DFT results

TlHg in Pm-3m, structure optimized with r2SCAN; LAK; Sharvin conductance per unit area through the (001) plane: 0.802 ×10¹⁵ S/m²; Sharvin conductance per unit area through the (110) plane: 0.836 ×10¹⁵ S/m²; Sharvin conductance per unit area through the (111) plane: 0.837 ×10¹⁵ S/m²
Ta-on-Ni substitutional defect at a CsCl-type NiAl Σ5 (310)[001] symmetric tilt CSL boundary, segregant areal density 3.86 nm^-2; r²SCAN; shortest Ta–Ni interatomic distance: 2.68 Å; shortest Ta–Al interatomic distance: 2.77 Å; smallest distance between two Ta atoms: 2.86 Å; solute-induced expansion normal to the boundary (relative to the clean boundary): 0.30 Å
4H-carborundum, yttrium atom occupying a silicon lattice site, 4H polytype, charge 0, spin 1/2, on the quasi-cubic site of Si, about Cs symmetry, nucleus: C with 4 Si at 1.91 to 1.95 Å and 1 Y at 2.91 Å, 3.2 Å from the atom with the most spin; PBEsol on HSE06 geometries; isotropic ¹³C hyperfine coupling constant: 0.28 MHz; ¹³C anisotropic hyperfine parameter b (A∥ = a + 2b): 3.46 MHz; ∫(ρ↑ − ρ↓) dV over the atom's Voronoi cell: 0.033 electrons
monoclinic HfO2 in P21/c, C on O's site next to interstitial H, on the O site with 4 Hf neighbours at a mean 2.20 Å, net spin 1 μB at charge -2 and 0 μB at charge -3; r²SCAN (remark: one charge is never the lowest (negative U); the pair isn't bound at some charges; such values missed their lab check); luminescence band width at 0 K for capture of an electron by the defect with charge -2: 0.49 eV